First-principles data

crystal & space group & case & theory & nearest-neighbour Sc–As distance, charge state 0 [angstrom] & off-center displacement of Sc (charge state 0) [angstrom] \\
\hline
InAl$_{3}$As$_{4}$ & P$\bar{4}$3m, #215 & substitutional Sc impurity at the Al site (Sc$_\text{Al}$), ordered alloy & DFT-r2SCAN & 2.62 & 0.01 \\